{"formula": "ZrP2O6F2", "sg": "P-3m1", "xc": "r2SCAN + spin-orbit coupling", "energy separation of the spin-split valence bands [meV]": 0.00, "spin-splitting parameter α of the valence band [eV Å]": 0.00, "conduction band spin-splitting energy [meV]": 0.00, "linear spin-splitting coefficient of the conduction band [eV Å]": 0.00}
{"formula": "La2Cu6P3", "sg": "P-62m", "xc": "r²SCAN", "bulk resistivity times mean free path along the axis where the product is largest [×10⁻¹⁶ Ω m²]": 22.8}
{"formula": "K8Tl11", "sg": "R-3c", "xc": "r²SCAN", "density of states at the Fermi energy [per eV per atom]": 0.32}
{"formula": "Pd4SnSi", "sg": "Pnma", "xc": "r²SCAN", "mean atomic volume [Å³ per atom]": 15.7}
{"formula": "LiAg2US4", "sg": "P2/m", "xc": "r²SCAN", "mean energy of the filled sulfur 3p states measured from the valence band edge [eV]": -3.09}
{"formula": "ThCu5Sn", "sg": "Pnma", "case": "Sn-119 Moessbauer spectrometry", "xc": "r²SCAN", "Sn isomer shift relative to CaSnO3 or SnO2 [mm/s]": 1.53, "Sn quadrupole splitting [mm/s]": 0.73, "tin electric field gradient (Vzz) [×10²¹ V/m²]": -8.76, "tin electric field gradient (EFG) asymmetry parameter": 0.08}
{"formula": "Cu9Ta16O48", "sg": "Fmmm", "xc": "r2SCAN+U", "total spin moment M_spin with spin–orbit coupling (SOC) [μB per formula unit]": 6.98}
{"formula": "Rb2SiTe2S", "sg": "P-1", "xc": "r2SCAN+rVV10", "electron effective mass for density of states calculations [m_0]": 1.1, "CB effective density of states at 300 K [per cm³]": 2.9e+19, "ΔE to next CB [eV]": 0.40, "effective mass of holes [m_0]": 2.0, "DOS effective mass m*_DOS (holes) [m_0]": 2.3, "300 K effective density of valence-band states NV [per cm³]": 8.6e+19}
{"formula": "Sc2ZnSn", "sg": "P4/mmm", "xc": "r²SCAN", "N_3d(EF) of Sc in states/(eV·Sc atom)": 0.89, "N_3d(EF) of Zn in states/(eV·Zn atom)": 0.007, "N_5s(EF) of Sn in states/(eV·Sn atom)": 0.012, "N_5p(EF) of Sn in states/(eV·Sn atom)": 0.17}
{"formula": "CeTm3S6", "sg": "P21/m", "xc": "r²SCAN", "maximum sphere-projected spin moment ms without 4f moments on Tm [μB]": 0.98}
{"formula": "Ac4Mg3Cd", "sg": "P4/mmm", "xc": "r²SCAN", "interband part of Im ε(ω) at a photon energy of 0.5 eV": 28, "interband part of Im ε(ω) at a photon energy of 0.75 eV": 32, "interband part of Im ε(ω) at a photon energy of 1 eV": 36, "interband part of Im ε(ω) at a photon energy of 1.25 eV": 37, "interband part of Im ε(ω) at a photon energy of 1.5 eV": 32, "interband part of Im ε(ω) at a photon energy of 2 eV": 23}
{"formula": "C17H18O3", "sg": "P-1", "xc": "r2SCAN+rVV10", "occupation n_2p per C atom": 2.8, "mean energy of the filled carbon 2p states measured from the valence band edge [eV]": -5.23, "occupation n_1s per H atom": 0.7, "mean energy of the filled hydrogen 1s states measured from the valence band edge [eV]": -5.81, "occupation n_2p per O atom": 4.4, "mean energy of the filled oxygen 2p states measured from the valence band edge [eV]": -4.73}